First-principles data

compound, space group, theory, result, lab value
LaAgO2, "P6_3/mmc, #194", HSE06, "calculated smallest direct band-gap energy Eg,dir 4.30 eV", -
galena (PbS), -, HSE06, "calculated smallest direct band-gap energy Eg,dir 0.81 eV", "smallest direct gap = 0.41 eV (rocksalt, 300 K, direct)"
α-PbO2-type ZnF2, -, HSE06, "calculated smallest direct band-gap energy Eg,dir 6.22 eV; density 4.94 g/cc; energy above the convex hull of competing phases 5 meV/atom", "ZnF2 (P42/mnm): band gap = 7.0 eV; ZnF2 (tetragonal, P42/mnm): density = 4.9 g/cm³"
Zn2PdPt2O8, "C2/m, #12", HSE06, "calculated smallest direct band-gap energy Eg,dir 0.96 eV", -